DFT results

According to r2SCAN+rVV10, GeNbVTe4 in P2_1 has a total magnetic moment per atom of 0.00 μB per atom.
At the r²SCAN level, KTb3Ni8As8 in P4/mmm shows an incompressibility of 73 GPa.
According to r²SCAN, the orthorhombic perovskite CaOsO3(010) surface has a surface energy σ of 1.34 J m⁻².
According to r²SCAN, Sc6Hf2C7 in Fm-3m has a volume per atom of 13.7 Å³/atom.
According to r²SCAN, the Ga2TiO5(10-4) surface in P2_1/c has a surface energy σ of 0.98 J m⁻².
According to r2SCAN+D4, GeSbBr in P-3m1 has a total magnetic moment per atom of 0.00 μB per atom.
At the HSE level, Lu2SnS4 in Fd-3m shows a calculated Eg (direct) of 2.05 eV.
At the r²SCAN level, BaThS2 in R-3m shows a volume per atom of 27.1 Å³/atom.
At the r2SCANh level, Cu2CdSnTe3Se in Cm shows a calculated band gap of 0.64 eV.
According to r2SCAN+rVV10, NaCr2Te4 in R-3m has a crystal density of 5.84 g/cm³, an energy relative to competing phases of 22 meV atom⁻¹, an atomisation energy per atom of 3.24 eV/atom and a D(EF) of 0.29 per eV per atom.
At the r2SCAN+rVV10 level, the HgAl2SnS6(001) surface in P-4 shows a surface energy σ of 0.13 J m⁻².
According to r²SCAN, Mg15Te4Se11 in P2_1 has an incompressibility of 46 GPa.
At the r²SCAN level, MgRu4Ga11 in P2/m shows a total magnetic moment per atom of 0.00 μB per atom.
At the r2SCAN+U level, Ba4La8Fe8O29 in P2 shows a crystal density of 6.54 g/cm³.
At the r²SCAN level, Hf(CN2)2 in R-3 shows a mean specific surface energy of the Wulff polyhedron of 0.47 J m⁻², a surface area fraction of the dominant form on the equilibrium crystal shape of 66 %, a flatness of the crystal's equilibrium form of 1, an elongation of the Wulff shape of 2.97, a sphericity of the Wulff shape of 0.77 and a 5 nm particle formation energy of -0.487 eV/atom.
At the GGA-PBEsol level, Ir2ZnGe in Fm-3m shows a calculated band gap of 0.00 eV.
At the r²SCAN level, the ordered Ga1.5Al0.5O3(100) surface in P2_1/m shows an ionization potential of 7.32 eV.
At the r²SCAN level, Ti3Ni12Al in Im-3m shows a current spin polarization P (majority minus minority) of 0.00 %, an ωp,min over all directions of 2.53 eV, a max. eigenvalue of the ωp tensor of 2.53 eV, a bulk resistivity times mean free path, ρ0λ of 25.0 10⁻¹⁶ Ω m², a ρλ along the best axis of 25.0 10⁻¹⁶ Ω m² and a worst-axis ρλ product of 25.0 10⁻¹⁶ Ω m².
According to RPBE, the UPt6Sn(100) surface in P4/mmm has a RPBE ΔE_ads(*H) of -0.18 eV, a RPBE ΔE_ads(*S) of -0.97 eV and a RPBE adsorption energy of H relative to that of S of 0.79 eV.
According to HSE, Sr2P7I in P2_13 has a calculated Eg (direct) of 2.84 eV.
According to r²SCAN, the (20-21) surface of RuIr2Zn9 in P63/mmc has a surface energy σ of 1.30 J m⁻².
According to r²SCAN, Ge7SiO16 in Pmmm has a formation energy per atom of -1.94 eV/atom.
At the r²SCAN level, Sr2HoOsO6 in I4/m shows a volume per atom of 13.7 Å³/atom.
At the r²SCAN level, InHf4S8 in P-3m1 shows an incompressibility of 27 GPa.